Simulation summary

Q: What does r2SCAN meta-GGA give for Ca1 Lu1 Se2 in R-3m, #166?
A: The bulk resistivity at room temperature is 24.6 micro-ohm cm.

Task: estimate the HSE06 hybrid DFT result for Ti6IrBi in Pm-3.
Answer: lowest Γ-point phonon frequency excluding acoustic modes (imaginary reported as negative) 98.44 cm⁻¹